Crystal & Symmetry & System & Theory & Result \\
\hline
Nb4CN & Cmmm & - & PET-OMAD-S (machine-learned potential) & lowest optical phonon at the zone centre (negative if imaginary) -224.9 cm⁻¹ \\
ordered Mg0.75Zn0.25O & P4/nmm & -1.5% equibiaxial strain in (001) & PBEsol & lowest optical phonon at the zone centre (negative if imaginary) 91.31 cm⁻¹; mean lattice thermal conductivity at 300 K 20.61 W/(m K); lattice thermal conductivity across the c axis at 300 K 23.85 W/(m K); lattice thermal conductivity along the c axis at 300 K 14.12 W/(m K); mean lattice thermal conductivity at 300 K with a single isotope of each element 21.57 W/(m K) \\